First-principles data

W2Cr3Si [Amm2]; r²SCAN; enthalpy of formation: 0.10 eV per atom
orthorhombic Ag2AuCu5 [Cmmm, #65]; PBEsol; B0: 154 GPa
orthorhombic La2TeSeF2 [Amm2, #38]; r²SCAN; mean atomic volume: 22.9 A^3/atom
trigonal magnesium carbonate [P321, #150], -2% uniaxial strain along [0001]; r²SCAN; strain energy per atom: 2.114 meV per atom; uniaxial stress (+ tensile, − compressive): -3.228 GPa